Simulation summary

Crystal, Symmetry, System, Theory, Remark, net spin magnetization integrated over the cell [Bohr magnetons], Maximum local spin moment [Bohr magnetons]
WMoS3Te, R3m, "Bi substituting for Te, 1 in 4", DD-RSH-CAM, doubtful, 0.000, 0.003
RbH4VO2F4, C2/c, "neutral Va_H (site 2 of 2), cell size N_atoms = 24", r2SCAN+D3(BJ), -, 3, 1.574